Calculated properties

Calculations on BAlPBi (R3m, #160) (at a pressure of 4 GPa) with PET-OMAD-S (machine-learned potential) yield a volume of 18.0 Å³ per atom.
With DFT-PBE, we obtain for cubic KNbO₃ ((001) in-plane biaxial strain of +3%) an energy relative to the unstrained cell of 27.30 meV/atom and a mean in-plane stress, positive in tension of 10.72 GPa.